Compound & Symmetry & Functional & Formation energy referenced to the Fd-3m phases of CdAl2O4 and CdIn2O4 [meV per atom] \\
\hline
orthorhombic InAlCdO4 & Imma & mBEEF & 37.58 \\